DFT results

With r2SCAN meta-GGA, we obtain for triclinic Pb8Cr7OsO32 in P1, triclinic an atomic volume of 15 Å³ per atom.

Calculations on triclinic NaBiSiO5 in P-1, triclinic with r2SCAN meta-GGA yield an atomic volume of 13 Å³ per atom.

Calculations on IrPd12Au3Sb16 in P-3m1 with r2SCAN meta-GGA yield an atomic volume of 21 Å³ per atom.

With r2SCAN+rVV10, we obtain for rhombohedral BeReON2H in R3m, rhombohedral an atomic volume of 8 Å³ per atom.

Calculations on Hf4SiC2 in Cmcm with r2SCAN meta-GGA yield an atomic volume of 15 Å³ per atom.

Calculations on BaHg2S3 in C2 with r2SCAN+rVV10 yield an atomic volume of 28 Å³ per atom.

With r2SCAN meta-GGA, we obtain for rhombohedral HgUO4 in R-3m, rhombohedral an atomic volume of 13 Å³ per atom.

Calculations on rhombohedral YPaO4 in R-3m, rhombohedral with HSEsol yield an atomic volume of 13 Å³ per atom.

With r2SCAN meta-GGA, we obtain for hexagonal B7O3N5 in P-6m2, hexagonal an atomic volume of 9 Å³ per atom.

With DFT (PBEsol), we obtain for hexagonal Lu3Y3MoAs2 in P-62m, hexagonal an atomic volume of 24 Å³ per atom.

Calculations on monoclinic Cs2In2Sb2As in P21/c, monoclinic with r2SCAN+rVV10 yield an atomic volume of 37 Å³ per atom.

With r2SCAN meta-GGA, we obtain for orthorhombic Fe2GaB2 in Cmmm, orthorhombic an atomic volume of 9 Å³ per atom.